First-principles data

| formula | space group | functional | result |
|---|---|---|---|
| FeCs5O4 | P21/c | r²SCAN+U+rVV10 | other spins edge below the valence band top 0.05 eV; other spins edge above the conduction band bottom 0.04 eV |
| gypsum (CaSO4·2H2O) | - | r²SCAN+rVV10 | mean Bader basin volume (Ca) 11.5 Å³; mean Bader basin volume (H) 1.8 Å³; mean Bader basin volume (S) 3.4 Å³; mean Bader basin volume (O) 16.3 Å³ |